crystal; space group; system; functional; remark; result; observed
β-quartz SiO2; -; -2.4% biaxial strain in the (0001) plane, other dimensions held; PBEsol; doubtful; hole mass (harmonic mean over directions) 2.247 m_e; -
Sc2TaBiO8; I-4; on the lattice of Sc2TaNbO8; PBEsol; -; hole mass (harmonic mean over directions) 1.524 m_e; -
MgLaScO4; I4mm; -; LDA; doubtful; hole mass (harmonic mean over directions) 2.951 m_e; -
Ge2STe; Cm; +2.4% uniaxial strain along [100]; PBE; doubtful; hole mass (harmonic mean over directions) 0.343 m_e; -
moissanite-6H (SiC); -; -; GFN1-xTB (tight binding); -; hole mass (harmonic mean over directions) 0.888 m_e; hole mass 1 m_e (6H)
ZrGeO4; Pmn21; +3% biaxial strain in the (100) plane; AM05; -; hole mass (harmonic mean over directions) 1.975 m_e; -
Li16Ta2As8O; R-3; -; PBEsol; -; hole mass (harmonic mean over directions) 0.946 m_e; -
HfTi3O8; Pmmm; -; PBEsol; -; hole mass (harmonic mean over directions) 2.315 m_e; -
Al3P2As; P3m1; +2.4% biaxial strain in the (0001) plane, other dimensions held; LDA; -; "hole mass (harmonic mean over directions) 0.291 m_e; energy relative to the unstrained cell 14.89 meV/atom; mean in-plane stress, positive in tension 4.544 GPa"; -
famatinite-type Ga3AlAs4; -; +3% uniaxial strain along [100]; PBEsol; -; "hole mass (harmonic mean over directions) 0.095 m_e; energy relative to the unstrained cell 4.919 meV/atom; uniaxial stress, positive in tension 2.377 GPa"; -
GeY2Sb2Te7; P3m1; -; rev-vdW-DF2; -; hole mass (harmonic mean over directions) 0.365 m_e; -
YScO3; P63/mmc; -; PBE; doubtful; hole mass (harmonic mean over directions) 1.411 m_e; -
ScAlO3; R3c; -; PBE; -; hole mass (harmonic mean over directions) 1.134 m_e; -
antiferrodistortive SrTiO3; -; -3% biaxial strain in the (001) plane, other dimensions held; PBE; doubtful; hole mass (harmonic mean over directions) 1.675 m_e; -
WMoS4; Cm; -3.6% biaxial strain in the (100) plane, other dimensions held; PBE; -; hole mass (harmonic mean over directions) 0.845 m_e; -
Ruddlesden-Popper Sr2ZrO4; -; +1.6% biaxial strain in the (001) plane; r2SCAN; -; "hole mass (harmonic mean over directions) 1.545 m_e; energy relative to the unstrained cell 5.888 meV/atom; mean in-plane stress, positive in tension 3.884 GPa"; -
perovskite KZnF3; -; +1% uniaxial strain along [001]; PBEsol; doubtful; hole mass (harmonic mean over directions) 1.092 m_e; -
Ba3ZrTi2O9; Cmm2; -0.8% biaxial strain in the (100) plane; PBEsol; doubtful; hole mass (harmonic mean over directions) 1.209 m_e; -
BeZnSeTe; P3m1; +3% biaxial strain in the (0001) plane, other dimensions held; GLLB-SC; -; hole mass (harmonic mean over directions) 0.327 m_e; -
CsRbSnF6; P3m1; +1% biaxial strain in the (10-10) plane; LDA; doubtful; hole mass (harmonic mean over directions) 2.598 m_e; -
Li2NbBiO6; R3; -1.5% biaxial strain in the (0001) plane, other dimensions held; PBE; -; hole mass (harmonic mean over directions) 2.070 m_e; -
In2GaAl5N8; P3m1; -; LAK; -; hole mass (harmonic mean over directions) 0.851 m_e; -
Pb3SnTi2O9; Pmm2; -; SCAN; doubtful; hole mass (harmonic mean over directions) 0.572 m_e; -
cassiterite (SnO2); -; -; PBEsol; -; hole mass (harmonic mean over directions) 1.441 m_e; -
In2B3N5; Fmm2; at 1 GPa; rev-vdW-DF2; doubtful; hole mass (harmonic mean over directions) 1.066 m_e; -
spinel Y2CdS4; -; at 1.5 GPa; r2SCAN+D3(BJ)-ATM; -; hole mass (harmonic mean over directions) 0.557 m_e; -
Y2InGaO6; P-6m2; -1% uniaxial strain along [1-100]; WC; -; hole mass (harmonic mean over directions) 1.164 m_e; -
corundum-type Rh2O3; -; +1% biaxial strain in the (0001) plane; r2SCAN+D3(BJ); -; "hole mass (harmonic mean over directions) 2.259 m_e; energy relative to the unstrained cell 2.139 meV/atom; mean in-plane stress, positive in tension 3.335 GPa"; -
Ag2PbGeTe4; Ama2; -1.6% biaxial strain in the (001) plane; PBEsol; doubtful: the gap is so narrow that the bands may be inverted; hole mass (harmonic mean over directions) 0.158 m_e; -
Rb2SBr3I3; R3m; +1.5% shear strain between [0001] and [1-100]; LDA; -; "hole mass (harmonic mean over directions) 0.721 m_e; energy relative to the unstrained cell 0.130 meV/atom; shear stress 0.117 GPa"; -
CsLiZnF4; P4/mmm; at 2 GPa; PBEsol; -; hole mass (harmonic mean over directions) 1.536 m_e; -
BaSrHf2O6; P4/mmm; -; PBEsol; doubtful; hole mass (harmonic mean over directions) 1.184 m_e; -